DFT results

Li8Mn2Fe2O11 in P1 was studied in r2SCAN+U, where its formation energy equals -2.0 eV per atom. CaPd2Au in P4/mmm, tetragonal was studied in DFT-r2SCAN, where its formation energy equals -0.6 eV per atom.